Formula & Symmetry & System & observed & Theory & Remark & CBM effective mass [m0] \\
\hline
rock-salt LiCl & Fm-3m & - & - & DFT-LDA & - & 0.42 \\
SnSSe & P3m1 & -0.8% equibiaxial strain in (0001) & - & PBEsol+D3 & doubtful: the gap is so narrow that the bands may be inverted & 0.28 \\
wurtzite ZnO & P63mc & -1% uniaxial strain along [1-100] & unstrained ZnO (hexagonal (C6v), P63mc): electron mass 0.28 m_e (single crystal) & DFT-LDA & - & 0.15 \\
LaScO$_{3}$ & P3m1 & - & - & RPBE & - & 1.06 \\
Sc$_{2}$InAl$_{2}$N$_{5}$ & I4/mmm & ε_[001] = +2%, uniaxial & - & DFT (PBEsol) & - & 0.26 \\
TaSbO$_{5}$ & Pm & - & - & DFT-LDA & - & 0.49 \\
KLiNb2O6 & R32 & - & - & DFT (PBEsol) & - & 0.48 \\
Na$_{2}$La$_{2}$Si$_{3}$O$_{10}$ & I4/mmm & -0.8% equibiaxial strain in (001) & - & r2SCAN meta-GGA & - & 1.18 \\